First-principles data

When cubic KCuH<sub>3</sub> (space group Pm-3m) is calculated with r2SCAN, the mass per unit volume is 3.50 g/cm^3, the energy of cohesion is 2.36 eV/atom and the electronic density of states at the Fermi level N(E<sub>F</sub>) is 0.138 per eV per atom.

When RbBiHgSe3 (space group Cmcm) is calculated with r2SCAN+rVV10, the mass per unit volume is 6.74 g/cm^3, the ΔE vs. competing phases is 17 meV atom⁻¹ and the energy of cohesion is 2.72 eV/atom.